the aqueous cleavage of the Ge-Ge bond of Ge(OH)2F-GeH3 (a cluster model of germanium) by OH⁻ (3 further explicit waters, etchant at 1 mol/L, associative path) was studied in ωB97M-V/SMD//B3LYP-D4 (remark: this method missed its lab check), where its electronic energy of the reactant complex relative to the separated reactants equals -73.1 kJ/mol, its electronic energy of the first transition state relative to the separated reactants (Ge-O forms and 2 H transfers) equals -46.3 kJ/mol, its electronic energy of the first intermediate relative to the separated reactants (adduct) equals -96.2 kJ/mol, its electronic energy of the second transition state relative to the separated reactants (Ge-Ge breaks) equals -0.6 kJ/mol, its electronic energy of the second intermediate relative to the separated reactants (with the bond broken and a new group on the center) equals -5.5 kJ/mol and its electronic energy of the third transition state relative to the separated reactants (Ge-O forms) equals -1.4 kJ/mol. Within ωB97M-V/SMD//B3LYP-D4, aqueous-phase oxidation of the Si-Si bond of SiH(OSiH$_{3}$)(SiH$_{3}$)-SiH$_{3}$ (Si native-oxide cluster model) by H$_{2}$O$_{2}$ + NH$_{3}$ (stepwise oxidation mechanism, with 3 additional explicit waters, etchant as a preformed complex at 1 M) (remark: this method missed its lab check) is found to have an electronic energy of the reactant complex relative to the separated reactants of -29.2 kJ/mol, an electronic energy of the first transition state relative to the separated reactants (Si-O forms and H transfer) of -18.9 kJ/mol, an electronic energy of the intermediate relative to the separated reactants (adduct) of -42.8 kJ/mol, an electronic energy of the second transition state relative to the separated reactants (Si-O forms, Si-Si breaks, O-O breaks and H transfer) of -20.3 kJ/mol and an electronic energy of the product complex relative to the separated reactants of -574.7 kJ/mol. Within ωB97M-V/SMD//B3LYP-D4, Ge-H bond oxidation by H$_{2}$O$_{2}$ with F⁻ ions in aqueous solution, GeH$_{2}$(SiH$_{3}$)-H cluster model of SiGe (+3 explicit H2O, [preassociated etchant] = 1 M, one-step oxidation) (remark: this method missed its lab check) is found to have an electronic energy of the reactant complex relative to the separated reactants of -19.1 kJ/mol and an electronic energy of the product complex relative to the separated reactants of -389.4 kJ/mol. the aqueous cleavage of the B-F bond of [BF3-F]⁻ by water (helped by HF) (3 further explicit waters, etchant at 1 mol/L, direct path with no adduct) was studied in ωB97M-V/SMD//B3LYP-D4 (remark: this method missed its lab check), where its electronic energy of the reactant complex relative to the separated reactants equals -27.9 kJ/mol, its electronic energy of the transition state relative to the separated reactants (B-O forms, B-F breaks and 3 H transfers) equals 96.7 kJ/mol and its electronic energy of the product complex relative to the separated reactants equals -4.7 kJ/mol. Within ωB97M-V/SMD//B3LYP-D4, the aqueous cleavage of the Si-N bond of Si(CH3)2(NH2)-NHSiH3 (a cluster model of SiCN) by H2F3⁻ (3 further explicit waters, etchant at 1 mol/L, associative path) (remark: this method missed its lab check) is found to have an electronic energy of the reactant complex relative to the separated reactants of -80.6 kJ/mol, an electronic energy of the first transition state relative to the separated reactants (Si-F forms and H transfer) of -57.5 kJ/mol, an electronic energy of the first intermediate relative to the separated reactants (adduct) of -104.0 kJ/mol, an electronic energy of the second transition state relative to the separated reactants (H transfer) of -68.7 kJ/mol, an electronic energy of the second intermediate relative to the separated reactants (adduct) of -99.8 kJ/mol and an electronic energy of the third transition state relative to the separated reactants (Si-F forms) of -71.8 kJ/mol. Within ωB97M-V/SMD//B3LYP-D4, the aqueous cleavage of the Sn-O bond of Sn(OH)3-OSn(OH)3 (a cluster model of SnO2) by HF2⁻ (3 further explicit waters, etchant at 1 mol/L, a path on which the metal first binds the new group) (remark: this method missed its lab check; includes the metal's uptake of water; the metal may hold too few waters; forms with a further bridge, which can be much lower, were left out) is found to have an electronic energy of the reactant complex relative to the separated reactants of -162.9 kJ/mol, an electronic energy of the first transition state relative to the separated reactants (Sn-F forms and H transfer) of -165.1 kJ/mol, an electronic energy of the first intermediate relative to the separated reactants (with the bond whole and a new group other than water on the metal) of -200.5 kJ/mol and an electronic energy of the second transition state relative to the separated reactants (Sn-F forms) of -175.8 kJ/mol. the aqueous oxidation of the Si-Si bond of Si(SiH3)(SnH3)(OH)-SiH3 (a cluster model of SiGeSn) by H2O2 (3 further explicit waters, etchant at 1 mol/L, multistep oxidation) was studied in ωB97M-V/SMD//B3LYP-D4 (remark: this method missed its lab check), where its electronic energy of the reactant complex relative to the separated reactants equals -40.9 kJ/mol, its electronic energy of the first transition state relative to the separated reactants (Si-O forms and H transfer) equals 13.2 kJ/mol, its electronic energy of the intermediate relative to the separated reactants (adduct) equals 7.2 kJ/mol, its electronic energy of the second transition state relative to the separated reactants (Si-O forms, Si-Si breaks, O-O breaks and 2 H transfers) equals 50.9 kJ/mol and its electronic energy of the product complex relative to the separated reactants equals -561.5 kJ/mol. the aqueous cleavage of the Nb-O bond of NbO(OH)2-ONbO(OH)2 (a cluster model of Nb2O5) by water (3 further explicit waters, in pure water, hydrolysis) was studied in ωB97M-V/SMD//B3LYP-D4 (remark: this method missed its lab check; includes the metal's uptake of water; the metal may hold too few waters; forms with a further bridge, which can be much lower, were left out), where its electronic energy of the reactant complex relative to the separated reactants equals -102.8 kJ/mol, its electronic energy of the transition state relative to the separated reactants (Nb-O breaks) equals -60.7 kJ/mol and its electronic energy of the product complex relative to the separated reactants equals -64.5 kJ/mol. H$_{3}$PO$_{4}$-promoted hydrolysis of the boron–nitrogen bond of B(NH$_{2}$)(OH)-NHB(NH$_{2}$)$_{2}$, a cluster model of BN, in water (extra explicit waters: 3, etchant: 1 M, mechanism: associative) was studied in ωB97M-V/SMD//B3LYP-D4 (remark: this method missed its lab check), where its electronic energy of the reactant complex relative to the separated reactants equals -68.1 kJ/mol, its electronic energy of the first intermediate relative to the separated reactants (adduct) equals -89.9 kJ/mol, its electronic energy of the second transition state relative to the separated reactants (H transfer) equals -87.5 kJ/mol, its electronic energy of the second intermediate relative to the separated reactants (adduct) equals -106.7 kJ/mol, its electronic energy of the third transition state relative to the separated reactants (H transfer) equals -67.9 kJ/mol and its electronic energy of the third intermediate relative to the separated reactants (adduct) equals -118.1 kJ/mol. water-induced Ge–O bond scission in aqueous Ge(OH)$_{3}$-OGe(OH)$_{3}$ (a molecular model of GeO$_{2}$) (+6 explicit H2O, pure H2O, associative) was studied in ωB97M-V/SMD//B3LYP-D4 (remark: this method missed its lab check), where its electronic energy of the reactant complex relative to the separated reactants equals -78.8 kJ/mol, its electronic energy of the first transition state relative to the separated reactants (Ge-O forms) equals -68.2 kJ/mol, its electronic energy of the first intermediate relative to the separated reactants (adduct) equals -70.1 kJ/mol, its electronic energy of the second transition state relative to the separated reactants (H transfer) equals -42.9 kJ/mol, its electronic energy of the second intermediate relative to the separated reactants (adduct) equals -42.0 kJ/mol and its electronic energy of the third transition state relative to the separated reactants (H transfer) equals -38.4 kJ/mol. Within ωB97M-V/SMD//B3LYP-D4, the aqueous cleavage of the Ge-Se bond of GeH2(OH)-SeGeH3 (a cluster model of GeSe) by water (3 further explicit waters, in pure water, direct path with no adduct) (remark: this method missed its lab check) is found to have an electronic energy of the reactant complex relative to the separated reactants of -36.5 kJ/mol, an electronic energy of the transition state relative to the separated reactants (Ge-O forms, Ge-Se breaks and H transfer) of 22.8 kJ/mol and an electronic energy of the product complex relative to the separated reactants of 2.8 kJ/mol. Within ωB97M-V/SMD//B3LYP-D4, the aqueous oxidation of the Si-Si bond of SiH3-SiH3 (a cluster model of silicon) by H2O2 with HCl (stepwise oxidation mechanism, with 3 additional explicit waters, etchant as a preformed complex at 1 M) (remark: this method missed its lab check) is found to have an electronic energy of the reactant complex relative to the separated reactants of -12.1 kJ/mol, an electronic energy of the intermediate relative to the separated reactants (adduct) of 92.3 kJ/mol, an electronic energy of the second transition state relative to the separated reactants (Si-O forms, Si-Si breaks and O-O breaks) of 97.1 kJ/mol and an electronic energy of the product complex relative to the separated reactants of -532.6 kJ/mol. water-induced Al–N bond scission in aqueous Al(OH)F(H$_{2}$O)-NHAl(OH)$_{2}$(H$_{2}$O) (a molecular model of AlN) (pure-water hydrolysis, 3 explicit water molecules added) was studied in ωB97M-V/SMD//B3LYP-D4 (remark: this method missed its lab check; includes the metal's uptake of water; the metal may hold too few waters; forms with a further bridge, which can be much lower, were left out), where its electronic energy of the reactant complex relative to the separated reactants equals -77.4 kJ/mol, its electronic energy of the transition state relative to the separated reactants (Al-N breaks) equals -16.8 kJ/mol and its electronic energy of the product complex relative to the separated reactants equals -133.8 kJ/mol. Within ωB97M-V/SMD//B3LYP-D4, the aqueous-phase oxidation of Ge(OH)$_{3}$-SiH$_{3}$ at its Ge-Si bond by a peracetic acid/HF mixture (SiGe cluster model) (stepwise oxidation mechanism, with 3 additional explicit waters, etchant as a preformed complex at 1 M) (remark: this method missed its lab check) is found to have an electronic energy of the reactant complex relative to the separated reactants of -41.5 kJ/mol, an electronic energy of the first transition state relative to the separated reactants (Ge-F forms) of -24.7 kJ/mol, an electronic energy of the first intermediate relative to the separated reactants (adduct) of -33.5 kJ/mol, an electronic energy of the second transition state relative to the separated reactants (Si-F forms and Ge-F breaks) of -11.9 kJ/mol, an electronic energy of the second intermediate relative to the separated reactants (with the bond whole) of -27.8 kJ/mol and an electronic energy of the third transition state relative to the separated reactants (H transfer) of -24.7 kJ/mol. the aqueous cleavage of the Sc-O bond of Sc(OH)2(H2O)-OSc(OH)2(H2O) (a cluster model of Sc2O3) by water (3 further explicit waters, in pure water, hydrolysis) was studied in ωB97M-V/SMD//B3LYP-D4 (remark: this method missed its lab check; includes the metal's uptake of water; the metal may hold too few waters; forms with a further bridge, which can be much lower, were left out), where its electronic energy of the reactant complex relative to the separated reactants equals -136.1 kJ/mol, its electronic energy of the transition state relative to the separated reactants (Sc-O breaks) equals -100.9 kJ/mol and its electronic energy of the product complex relative to the separated reactants equals -101.4 kJ/mol. the aqueous cleavage of the Si-Ge bond of Si(OH)F2-GeH3 (a cluster model of SiGe) by HF (3 further explicit waters, etchant at 1 mol/L, associative path) was studied in ωB97M-V/SMD//B3LYP-D4 (remark: this method missed its lab check), where its electronic energy of the reactant complex relative to the separated reactants equals -30.6 kJ/mol, its electronic energy of the first transition state relative to the separated reactants (Si-F forms and 2 H transfers) equals -17.2 kJ/mol, its electronic energy of the intermediate relative to the separated reactants (adduct) equals -49.2 kJ/mol, its electronic energy of the second transition state relative to the separated reactants (Si-Ge breaks and 2 H transfers) equals 24.1 kJ/mol and its electronic energy of the product complex relative to the separated reactants equals -121.8 kJ/mol.